First-principles data

When a V_Si defect in the near-interface region of SiO2-on-Si0.75Ge0.25(001) with Si0.75Ge0.25 pseudomorphically strained to Si (8.9 Å into Si0.75Ge0.25 from interface 2, local environment 1 Ge + 3 Si) is calculated with HISS (remark: one site in one model; a nearby site is lower; a lower state of another sort isn't counted; not converged with the cell's size; the same calculation in HSE06 missed its lab check), the thermodynamic charge transition level ε(0/-1) referenced to the Si0.75Ge0.25 valence band maximum is 0.68 eV and the thermodynamic charge transition level ε(-1/-2) referenced to the Si0.75Ge0.25 valence band maximum is 0.91 eV.
When an O vacancy with added F near the interface of HfO2/SiO2 on Si0.75Ge0.25(001) strained to Si (interface 1: top Si0.75Ge0.25(001) face/a-SiO2, site 0.1 Å into the SiO2) is calculated with TASK (remark: one site in one model; the same calculation in HSE06 missed its lab check), the thermodynamic charge transition level ε(+1/-1) referenced to the Si0.75Ge0.25 valence band maximum is 0.20 eV.
When V_Si near the interface of a pseudomorphic Si0.75Ge0.25 epilayer on Si(001) (0.7 Å into Si0.75Ge0.25 from interface 1, local environment 1 Ge + 3 Si) is calculated with HISS (remark: one site in one model; the same calculation in HSE06 missed its lab check), the thermodynamic charge transition level ε(+1/0) referenced to the Si0.75Ge0.25 valence band maximum is 0.13 eV, the thermodynamic charge transition level ε(0/-1) referenced to the Si0.75Ge0.25 valence band maximum is 0.63 eV and the thermodynamic charge transition level ε(-1/-2) referenced to the Si0.75Ge0.25 valence band maximum is 1.01 eV.